Computed values

When MoCrLa₂O₈ in #5 is calculated with vdW-DF2 (remark: doubtful: it includes the strain energy of another functional's geometry), the mixing energy relative to LaMoO₄ and LaCrO₄ in the C2/c structure is -30.14 meV atom⁻¹.